r²SCAN run on SrBiO2I (space group Cmcm), -1% uniaxial strain along [100] finished: hole mass (harmonic mean over directions) = 1.577 m_e
vdW-DF-cx run on trigonal Zn2NI (space group P3m1) (remark: doubtful: the gap is so narrow that the bands may be inverted) finished: hole mass (harmonic mean over directions) = 0.129 m_e
GGA-PBEsol run on LaLuSc2O6 (space group R32) finished: hole mass (harmonic mean over directions) = 0.805 m_e
rVV10 run on orthorhombic GaSBr (space group Pmmn) finished: hole mass (harmonic mean over directions) = 0.716 m_e
mBJ run on ScInO3 (space group R32) finished: hole mass (harmonic mean over directions) = 1.628 m_e
GGA-PBEsol run on tetragonal aluminum orthoarsenate (space group I-4), biaxially strained by -0.8% in the (001) plane (remark: doubtful) finished: hole mass (harmonic mean over directions) = 6.223 m_e
GGA-PBE run on cubic ordered SnHf0.5Ti0.5O3 (space group Fm-3m), in the Pb2HfTiO6 lattice finished: hole mass (harmonic mean over directions) = 0.389 m_e
rSCAN run on monoclinic NbVO5 (space group Cm), biaxially strained by -0.8% in the (001) plane finished: hole mass (harmonic mean over directions) = 2.055 m_e
r²SCAN run on orthorhombic Al3PAs2 (space group Cmc2_1) finished: hole mass (harmonic mean over directions) = 0.374 m_e
GFN1-xTB (tight binding) run on WMoSSe3 (space group Pmn21), -1% biaxial strain in the (010) plane finished: hole mass (harmonic mean over directions) = 1.214 m_e
GGA-PBEsol run on trigonal Cd6S5Se (space group P3m1), biaxially strained by +0.8% in the (10-10) plane finished: hole mass (harmonic mean over directions) = 0.339 m_e, energy relative to the unstrained cell = 0.686 meV/atom, mean in-plane stress, positive in tension = 0.638 GPa
GGA-PBEsol run on rhombohedral nickelous oxide (space group R-3m), -2% [11-20] uniaxial strain (remark: doubtful) finished: hole mass (harmonic mean over directions) = 0.806 m_e [experiment: unstrained NiO (rocksalt, Fm-3m): hole mass 6 m_e]
MS2 run on Al2BiSe4 (space group P4/nnc) finished: hole mass (harmonic mean over directions) = 1.719 m_e
r2SCAN+rVV10 run on CaCdSi2O6 (space group C2/c) finished: hole mass (harmonic mean over directions) = 2.207 m_e
r²SCAN run on BaMg2PAs (space group P4mm) finished: hole mass (harmonic mean over directions) = 0.568 m_e
r²SCAN run on rhombohedral HfSi5N8 (space group R-3m) finished: hole mass (harmonic mean over directions) = 0.624 m_e
PBE+D3 run on orthorhombic In2GaP3 (space group Imm2), -0.75% [100] uniaxial strain finished: hole mass (harmonic mean over directions) = 0.135 m_e, energy relative to the unstrained cell = 0.518 meV/atom, uniaxial stress, positive in tension = -0.729 GPa
GGA-PBE run on monoclinic disilver carbonate (space group P2_1/m), shear strain of +2.4% between the [100] and [010] directions (remark: doubtful) finished: hole mass (harmonic mean over directions) = 1.159 m_e
GGA-PBE run on trigonal Mn2BiCl (space group P3m1) (remark: doubtful: the gap is so narrow that the bands may be inverted) finished: hole mass (harmonic mean over directions) = 0.485 m_e
GGA-PBE run on dolomite-type MgCdC2O6 (space group R-3), +1.8% shear strain between [1-100] and [0001] (remark: doubtful) finished: hole mass (harmonic mean over directions) = 2.937 m_e
r2SCAN+rVV10 run on orthorhombic ordered HfSn0.5Ge0.5O4 (space group Immm) finished: hole mass (harmonic mean over directions) = 1.626 m_e
PBE+D3(BJ) run on monoclinic InGa5N6 (space group Cm) finished: hole mass (harmonic mean over directions) = 0.389 m_e
DFT-LDA run on tetragonal lithium scandium oxide (space group P4_12_12) finished: hole mass (harmonic mean over directions) = 4.308 m_e
PBEsol+U run on tetragonal Ba2TiSnO6 (space group P4/mmm) (remark: doubtful) finished: hole mass (harmonic mean over directions) = 1.348 m_e